First-principles data

HISS gives a neutral Si-on-Br antisite in a sheet of Ac2SiBr2 (35-atom cell) (remark: doubtful) an EA of 3.76 eV.